First-principles data

one-shot HSE06 on r2SCAN+rVV10 orbitals and geometries predicts that a slab model of the tetragonal HfO<sub>2</sub> (110) surface (P42/nmc, free-standing, 6 cation layers) (indexed on a 3.6 × 3.6 × 5.2 Å cell, at -1.5% biaxial strain, bare) (remark: not checked against measurements; it may have no barrier to the lower form; only metastable) has a surface energy (mean of both faces, relative to the equally strained crystal) of 1.7 J/m2 and an energy relative to the bulk monoclinic (P21/c) phase without strain of 639.8 meV per cation.
r2SCAN+rVV10 predicts that polar orthorhombic (Pca21) Hf0.5Zr0.5O2 with Mg on 3.12% of the cation sites and compensating vacancies on 1.56% of the O sites ((111) film at +3% biaxial strain, one quasi-random Zr16Hf15MgO63 cell) has a mean Born effective charge of Mg of 2.26 e, a mean Born effective charge of Hf of 5.21 e, a mean Born effective charge of Zr of 5.29 e and a mean Born effective charge of O of -2.62 e.